According to r2SCAN+rVV10, KMg$_3$Pt$_2$ intermetallic (P6/mmm) has a hyperbolic bandwidth of 0.00 eV, a CIE 1976 a,b chroma of 6, a L* value of 82, an a* of 0.00, a b* component in CIE L*a*b* color space of 6 and a plasma energy (minimum over polarisation directions) of 3.31 eV.
At the DFT (r2SCAN) level, ScTaN$_2$ (scandium tantalum nitride) (P6$_3$/mmc) shows a hyperbolic bandwidth of 0.00 eV, a CIE 1976 a,b chroma of 5, a L* value of 76, an a* of 1, a b* component in CIE L*a*b* color space of -5 and an integrated solar absorptance A$_{sol}$ of an optically flat surface of 54 %.
At the r2SCAN+rVV10 level, BaHg$_2$Tl$_6$ intermetallic (P4/mmm) shows a hyperbolic bandwidth of 0.00 eV, a CIE 1976 a,b chroma of 7, a L* value of 89, an a* of 0.00, a b* component in CIE L*a*b* color space of 7 and a plasma energy (minimum over polarisation directions) of 3.93 eV.
According to DFT (r2SCAN), Li$_2$Mg$_2$Ga$_5$Al intermetallic (R3m) has a hyperbolic bandwidth of 0.00 eV, a CIE 1976 a,b chroma of 4, a L* value of 85, an a* of -2, a b* component in CIE L*a*b* color space of -4 and a plasma energy (minimum over polarisation directions) of 3.19 eV.
At the DFT (r2SCAN) level, Ti3CAs (Cmcm) shows a hyperbolic bandwidth of 0.00 eV, a CIE 1976 a,b chroma of 6, a L* value of 75, an a* of 1, a b* component in CIE L*a*b* color space of 6 and a plasma energy (minimum over polarisation directions) of 2.37 eV.
According to DFT (r2SCAN), BaAu$_2$ intermetallic (P6/mmm) has a hyperbolic bandwidth of 0.00 eV, a CIE 1976 a,b chroma of 14, a b* component in CIE L*a*b* color space of 13, a plasma energy (minimum over polarisation directions) of 3.20 eV, a plasmonic FOM (−Re ε/Im ε) at 633 nm of 0.00 and a R(633 nm) of 47 %.
According to DFT (r2SCAN), Sb$_5$Te$_4$ (P$\bar{3}$m1) has a hyperbolic bandwidth of 0.00 eV, a CIE 1976 a,b chroma of 2, a L* value of 90, an a* of 0.00, a b* component in CIE L*a*b* color space of -2 and a plasma energy (minimum over polarisation directions) of 3.08 eV.
According to DFT (r2SCAN), NaPdCd2 (Fm-3m) has a hyperbolic bandwidth of 0.00 eV, a CIE 1976 a,b chroma of 5, a L* value of 87, an a* of 2, a b* component in CIE L*a*b* color space of 5 and a plasma energy (minimum over polarisation directions) of 7.52 eV.